a-InGaZnO4 model prepared by cooling at 270 K/ps, In atom (bonded to 5 O and 1 H; to 6 O without the defect; 2.35 Å from the defect) at an O vacancy holding two H (charge +2; as one H on metal and a hydroxyl; the missing O was bonded to 2 In and 1 Ga; nearest metals Ga at 1.8 Å, In at 2.4 Å, Zn at 2.9 Å, In at 3.0 Å and In at 3.7 Å) by HSE06 on r2SCAN geometries (remark: such values missed their lab check, which had only other elements; a learned potential made the glass) → quadrupole coupling C_Q of ¹¹⁵In -340 MHz